DFT results

LDA predicts that rutile TiO2 with 3 Te for Ti in 8 formula units (one quasi-random cell, stress-free, space group C2, the ideal rutile cell's axes a ≤ b) (remark: not checked against measurements; undoped rutile TiO2 comes out much too soft; includes local shifts around the defects) has a site-averaged Ti polar displacement δ_a of 0.149 Å, a site-averaged Ti polar displacement δ_b of 0.149 Å and an average Ti polar off-centering along c of 0.000 Å.

HSE06 on r2SCAN geometries gives an O atom (bonded to 1 In and 2 Ga at 1.86 to 2.12 Å) in low-density a-InGaZnO4 (ρ = 5.24 g/cm³) (undefected host, quenched structure no. 5) (remark: such values missed their lab check; a learned potential made the glass) a ¹⁷O quadrupolar coupling constant C_Q of 5.68 MHz.